Computed values

Crystal; Symmetry; Method; Mean distance from the Ta site to its 16 nearest neighbours [Å]
Ta2CuPdAl2; No. 12; DFT-r2SCAN; 2.976